With HSEsol, we obtain for Hf substituting for Y in a sheet of YI3 (1 in 8) an electron affinity of 3.42 eV.
With AM05, we obtain for A15 SnV₃ a density of states within about 0.4 eV of the Fermi level of 1.390 states/eV per atom.